tetragonal PtIrLaSi2 in P4/nmm, tetragonal, (100) face, film thickness 4.2 Å by HSE (remark: doubtful: it includes the strain energy of another functional's geometry) → E_surf 1.70 J m⁻²
orthorhombic PdCs2Sb2 in Cmcm, orthorhombic, (010) face, film thickness 7.5 Å by HLE17 → calculated minimum vertical band gap 1.260 eV
hexagonal Mn3Nb2Ge in P6_3/mmc, hexagonal by r²SCAN → calculated energy gap 0.00 eV
orthorhombic SnCa2Te3 in Immm, orthorhombic, (010) face, film thickness 9.5 Å by HISS → electron affinity 3.18 eV
tetragonal NiSc2Zn in P4/mmm, tetragonal by r²SCAN → volume 17.1 Å³/atom
hexagonal AuTi4AsN2 in P-6m2, hexagonal by BEEF-vdW (remark: doubtful: it includes the strain energy of another functional's geometry) → formation energy -1.12 eV per atom
monoclinic ZnCu2Sr2 in C2/m, monoclinic by HSE → Debye temperature ΘD from the average sound velocity 205.2 K
monoclinic Nb4TeSe3S4 in Pm, monoclinic by rVV10 → volume 21.9 Å³/atom
Fe7Ta6 mu phase, (10-11) face, film thickness 12.3 Å by GGA-PBEsol → net spin moment 0.66 μ_B/atom
WTiO4 in Pmc21, F substituting for O (next to 2 W), 1 in 16 by MS-PBEl (remark: doubtful: it includes the strain energy of another functional's geometry) → energy of substitution 1.36 eV
tetragonal CuHfSi2 in P4/nmm, tetragonal, (100) face, film thickness 5.5 Å by r²SCAN → E_surf 2.12 J m⁻²
monoclinic Y4SiPSe2 in P2/m, monoclinic by r²SCAN → average DOS within approximately ±0.4 eV of the Fermi level 0.238 states/eV per atom, VRH shear modulus G 53.75 GPa, E_VRH 131.3 GPa, Hill-averaged Poisson ratio 0.222, isotropic aggregate VP 5.526 km/s, aggregate shear-wave velocity VS 3.305 km/s
Ta5Si3 in Fmmm, In substituting for Ta (11-fold site), 1 in 20 by PET-OMat-S (machine-learned potential) → energy of substitution 2.94 eV
C14 Mg2Lu in P63/mmc, (10-10) surface, 15.4 Å film by MS-B86bl → average DOS within approximately ±0.2 eV of the Fermi level 0.932 states/eV per atom
orthorhombic Al3Ca2 in Fdd2, orthorhombic, (100) face, film thickness 12.7 Å by GGA-PBEsol → calculated energy gap 0.00 eV
rhombohedral Ga8Pt6Ge in R-3, rhombohedral by r²SCAN → calculated energy gap 0.00 eV
monoclinic Ge8SSe5Te2 in Pm, monoclinic, Ge-site Sb (site 6 of 8), 1-in-16 replacement by LDA (remark: doubtful: it includes the strain energy of another functional's geometry) → energy of substitution 0.42 eV
monoclinic VMoS4 in Cm, monoclinic by LDA → calculated energy gap 0.00 eV
monoclinic Ga2In2AsSb3 in Pm, monoclinic by SG4 → calculated gap between the highest occupied and lowest unoccupied levels 0.000 eV
YAuSi in P-6m2, (11-20) surface, 6.4 Å film by LDA → average DOS within approximately ±0.2 eV of the Fermi level 0.607 states/eV per atom
scheelite-type CaMoO4 in I41/a, W substituting for Ca, 1 in 4 by optPBE-vdW → energy of substitution 7.80 eV
hexagonal Al5Mo in P6_322, hexagonal, Al-site Ge (site 2 of 3), 1-in-30 replacement by TM → average DOS within approximately ±0.4 eV of the Fermi level 0.206 states/eV per atom
trigonal Hg2BeTe3 in P3m1, trigonal, Hg-site Ag (site 2 of 4), 6.25% Ag substitution by HSE (remark: doubtful) → net magnetic moment of the simulation cell (spin only) 0.000 μB, maximum spin magnetic moment on a single atom 0.000 μB
orthorhombic Al3Cu2NiHf2Sc in Amm2, orthorhombic by LDA → average DOS within approximately ±0.4 eV of the Fermi level 0.626 states/eV per atom
hexagonal Sc4GeC2Bi in P-6m2, hexagonal, C-site B, 1-in-8 replacement by GGA-PBEsol (remark: doubtful: the cells may differ in a second way, such as a distortion that only some of them made, so their differences needn't come from the stated change) → average DOS within approximately ±0.4 eV of the Fermi level 0.378 states/eV per atom
orthorhombic Ni3Co4 in Immm, orthorhombic, (100) face, film thickness 3.6 Å by GGA-PBEsol → net spin moment 1.33 μ_B/atom
triclinic Ir8Nb3Ta in P1, triclinic by LDA (remark: doubtful: it includes the strain energy of another functional's geometry) → mixing energy relative to TaIr2 and NbIr2 in the C2/m structure 0.314 meV per atom
orthorhombic Sn5Ge2Si3 in Imm2, orthorhombic, neutral Sn-on-Ge antisite defect (site 2 of 2), calculated in a cell of 30 atoms by HSE → average DOS within approximately ±0.4 eV of the Fermi level 0.053 states/eV per atom
cubic SnCuPdSc in F-43m, cubic, Sn-site Si, 1-in-8 replacement by OFR2 → average DOS within approximately ±0.4 eV of the Fermi level 0.354 states/eV per atom
orthorhombic Ni2Ta2GeSi in Pmc2_1, orthorhombic, (010) face, film thickness 14.1 Å by r²SCAN → average DOS within approximately ±0.2 eV of the Fermi level 0.714 states/eV per atom
La6Ru6ZnCd2 in Immm by r²SCAN → mean interatomic distance between cadmium and its 4 nearest neighbouring atoms 2.847 Å
3R-TaS2 by r2SCAN+rVV10 → average DOS within approximately ±0.4 eV of the Fermi level 0.617 states/eV per atom